## CH₃C(C)C(CC)CHCHCC(a) → CH₃C(C)C(C)CHCHCC(a) + C(a) on the ruthenium (0001) surface
RPBE//rev-vdW-DF2 results
remark: not checked against measurements
energy of reaction with all species adsorbed separately: -0.79 eV

## bond scission of adsorbed AlHI that gives AlH* and I* on molybdenum (110)
RPBE//rev-vdW-DF2 results
remark: this method puts whole depositions too far uphill; an adsorbate has partly split
energy of reaction with all species adsorbed separately: -0.35 eV